{"compound": "InGaZnO4", "space_group": "P2/m", "system": "Li on Zn's site next to interstitial H, Ga and Zn ordered in rows, charge +1, spin 1/2, about C1 symmetry, nucleus: In with 6 O at 2.14 to 2.29 Å and 1 H at 2.41 Å, 4.75 Å from the atom with the most spin", "method": "DD-PBE0 on HSE06 geometries", "quadrupole coupling eQVzz/h of ¹¹⁵In [MHz]": 200, "net spin on the atom (in its Voronoi cell) [electrons]": 0.000}
{"compound": "bixbyite indium oxide", "space_group": "#206", "system": "C–vacancy defect pair (C_O–V_O), charge +1, spin 1/2, about C1 symmetry, nucleus: In with 1 C at 2.11 Å and 4 O at 2.11 to 2.26 Å, 2.11 Å from the atom with the most spin", "method": "PBEsol on HSE06 geometries", "remark": "this charge is never the stable one", "quadrupole coupling eQVzz/h of ¹¹⁵In [MHz]": -419, "net spin on the atom (in its Voronoi cell) [electrons]": -0.004}